Simulation summary

Q: What does GGA-PBEsol give for Si(Sb) (site 2 of 3) in Ga₅As₂Sb₃ (Cm, no. 8) (substitution level 1/9) (remark: doubtful)?
A: The lattice constant a is 7.250 Å, the length of lattice vector c is 17.22 Å and the avg. dopant–NN distance (4 neighbors) is 2.406 Å.

Task: estimate the GGA-PBE result for the (11-20) surface of hexagonal-diamond Ge (P63/mmc) (8.0 Å film, hydrogen-capped).
Answer: valence band maximum below the vacuum level 4.69 eV

Task: estimate the MACE-MPA-0 (machine-learned potential) result for the Cr₂WNbN₂(110) surface (P4mm, no. 99) (6.4 Å thin film).
Answer: surface energy γ 1.77 J m⁻²

Task: estimate the GGA-PBEsol result for a two-dimensional (2D) nanosheet of niobium dioxide (biaxial strain ε_∥ = +1%) (remark: doubtful).
Answer: electronic DOS in a window of about ±0.4 eV centered on the Fermi energy 0.572 states/eV per atom

Q: What does LDA give for 3C-germanium carbide?
A: The bulk elastic modulus is 200 GPa.

Task: estimate the GGA-PBE result for the Sc₄YN₅(100) surface (C2/m, no. 12) (18.6 Å thin film).
Answer: theoretical band gap E_g 0.26 eV

Task: estimate the PBE+D3 result for the (11-20) surface of InAlN2 (P3m1) (10.0 Å film) (remark: doubtful: it includes the strain energy of another functional's geometry).
Answer: surface energy γ 1.52 J m⁻²

Q: What does PET-OMat-S (machine-learned potential) give for the CsCl-type RuAl(110) surface (8.4 Å thin film)?
A: The surface energy γ is 2.11 J m⁻².